First-principles data

Calculations on ScInAl2O6 in P-3m1 (at 6 GPa) with HSE yield a calculated bandgap of 4.85 eV.
With GGA-PBEsol, we obtain for CsPt2S3 in #166 a calculated bandgap of 1.25 eV.
Calculations on HfO8V3 in #115 with AM05 yield a calculated bandgap of 0.00 eV.
With WC, we obtain for a freestanding sheet of HfNbSe4 (+0.5% uniaxial strain in its plane, at right angles to a shortest lattice vector) a calculated bandgap of 0.00 eV.
Calculations on manganese molybdate in #65 (+1% biaxial strain in the (010) plane, other dimensions held) with LDA yield a calculated bandgap of 0.00 eV.
With LDA, we obtain for Al2BiLaO6 in #125 a calculated bandgap of 2.73 eV.
Calculations on KLiO6Ta2 in #25 with GGA-PBEsol yield a calculated bandgap of 2.14 eV.
With HSE, we obtain for BiIO4Sc2 in #123 a calculated bandgap of 3.35 eV.
With LDA, we obtain for cubic rubidium hexabromostannate a calculated bandgap of 1.08 eV.
Calculations on IrCoGeSi in P21 with r²SCAN yield a calculated bandgap of 0.00 eV.
With AM05, we obtain for As3GaIn2 in #44 (+2.25% shear strain between [001] and [100]) a calculated bandgap of 0.00 eV.
With HSE06@PBE, we obtain for Cd2GeO6Sn in #146 a calculated bandgap of 2.58 eV.